Calculated properties

HSEsol gives a (100)-oriented tetragonal Ag2 Al2 Ba1 surface in P4/nmm (thickness t = 4.6 Å) an electron work function of 3.0 eV.

GGA-PBEsol gives Liᵢ (q = 0) in triclinic FeAsO₄ (ferric arsenate) in P1̄ (36-atom supercell) a computed E_gap (HOMO-LUMO) of 0.000 eV.

SG4 gives a (010) surface slab of Mo4 Nb1 (~9 Å thick ({110} of the parent cubic lattice)) a density of states N(E) averaged over approximately EF ± 0.2 eV of 0.856 states/eV per atom.

PET-OMat-S (machine-learned potential) gives monoclinic Al1 Ga1 S2 Se1 in Cm a cell volume per atom of 24 Å3/atom.